DFT results

Q: What does a learned potential, quasi-harmonic to first order, on a structure that the potential relaxed and DFT didn't give for LuMnCo2 (Fm-3m)?
A: The αL (directional avg., 300 K, ML potential) is 15.4 ×10⁻⁶ K⁻¹, the linear thermal expansivity α averaged over 300–1000 K with a machine-learned force field is 15.9 ×10⁻⁶ K⁻¹, the mean Grüneisen constant at 300 K using a machine-learned force field is 1.81, the MLIP-predicted isochoric thermal pressure coefficient at 300 K is 4.90 MPa/K, the a-axis CTE at 300 K (MLIP) is 15.4 ×10⁻⁶ K⁻¹ and the αb (300 K, MLIP) is 15.4 ×10⁻⁶ K⁻¹.

Task: estimate the a learned potential, quasi-harmonic to first order, on a structure that the potential relaxed and DFT didn't result for Sc2GeS5 (P-1).
Answer: αL (directional avg., 300 K, ML potential) 8.4 ×10⁻⁶ K⁻¹, linear thermal expansivity α averaged over 300–1000 K with a machine-learned force field 9.2 ×10⁻⁶ K⁻¹, mean Grüneisen constant at 300 K using a machine-learned force field 0.92 and MLIP-predicted isochoric thermal pressure coefficient at 300 K 1.58 MPa/K

Task: estimate the a learned potential, quasi-harmonic to first order, on a structure that the potential relaxed and DFT didn't result for MoBO3 (R-3c).
Answer: αL (directional avg., 300 K, ML potential) 3.1 ×10⁻⁶ K⁻¹, linear thermal expansivity α averaged over 300–1000 K with a machine-learned force field 4.4 ×10⁻⁶ K⁻¹, mean Grüneisen constant at 300 K using a machine-learned force field 0.69, MLIP-predicted isochoric thermal pressure coefficient at 300 K 1.76 MPa/K, a-axis CTE at 300 K (MLIP) -0.1 ×10⁻⁶ K⁻¹ and αb (300 K, MLIP) -0.1 ×10⁻⁶ K⁻¹